Computed values

Calculations on S substituting for Co at the Σ9 (221)[1-10] symmetric tilt grain boundary in fluorite CoSi2 (solute on the roomiest Co site, 1.27 nm² of boundary per solute atom) with r2SCAN (remark: not checked against measurements) yield a segregation energy from a substitutional site in bulk CoSi2 (negative if bound) of 0.18 eV.